We ran r2SCAN on Zr4Cr [R-3m] and found that its average nearest-neighbor distance ⟨d$_{NN}$⟩ is 2.684 Å, its lattice parameter a is 4.934 Å, its c is 14.64 Å and its average first-shell bond length around the Zr site is 3.129 Å.